Simulation summary

| formula | space group | case | expt. | functional | remark | result |
|---|---|---|---|---|---|---|
| MnAl2 | Immm, No. 71 | (051)-oriented surface | - | DFT-r2SCAN | - | work function Φ 4.16 eV |
| NaBaAs | P63/mmc | (10-11) surface | - | DFT-r2SCAN | may be polar | surface energy σ 0.64 J m⁻² |
| Ca5VP4 | Pmc2_1, No. 26 | - | - | DFT-r2SCAN | - | formation energy per atom -1.22 eV atom⁻¹ |
| Ti2MnNiGe2 | Pmn2_1, No. 31 | double counting: fixed, bands: pbesol, kelvin: 600 | - | PBEsol+DMFT at 600 K with a fixed double counting, paramagnetic | - | DMFT gap in the paramagnetic phase 0.0 eV; local magnetic moment at long times in dynamical mean-field theory 2.00 μ_B; instantaneous local moment (DFT+DMFT) 2.68 μ_B |
| Zr3N4 | C2/m, No. 12 | - | Zr3N4 (cubic (c-Zr3N4), I-43d): bulk modulus 219 GPa | DFT-r2SCAN | - | K0 193 GPa |
| kyanite (Al2SiO5) | P-1, No. 2 | - | band gap 9.4 eV (kyanite, 300 K, normal-incidence specular reflectance) | DFT-HSE06 | - | calculated minimum vertical gap between the valence and conduction bands 7.82 eV |
| V2AsSe | P-6m2, No. 187 | double counting: fixed, bands: r2scan, kelvin: 600 | - | r²SCAN+DMFT at 600 K with a fixed double counting, paramagnetic | - | DMFT gap in the paramagnetic phase 0.0 eV; largest persistent on-site moment along one axis in the paramagnetic DMFT solution 2.25 μ_B; largest equal-time local moment ⟨m_z²⟩^(1/2) from dynamical mean-field theory (DMFT) 2.64 μ_B |
| Ta3Bi | Pm-3n, No. 223 | - | - | r²SCAN+rVV10 | - | magnetic moment 0.00 μ_B/atom |
| Ag2MnCO2F6 | P-1 | start: HSE06 | - | spin-polarised G₀W₀@HSE06 (with r²SCAN+U's spin-orbit coupling added) | - | HSE06+G0W0 band gap with spin-orbit coupling 6.14 eV; splitting between majority- and minority-spin CBMs (HSE06-based G0W0, SOC included) 0.14 eV; energy of the lowest unoccupied d state above the CBM (G0W0 on HSE06, with SOC) 0.00 eV |
| Ni3CoO4 | R-3m, No. 166 | - | - | DFT-HSE06 | - | formation energy per atom -1.47 eV atom⁻¹ |
| FeRu | Pm-3m, No. 221 | (110)-oriented surface | - | DFT-r2SCAN | - | surface energy σ 2.60 J m⁻² |
| SrNiC | C2/m, No. 12 | - | - | DFT-r2SCAN | - | crystallographic density Dx 4.76 g/cc; signed distance to the hull of all other phases (positive above) 48 meV atom⁻¹; cohesive energy Ec 4.80 eV atom⁻¹; total DOS at the Fermi energy 0.23 per eV per atom |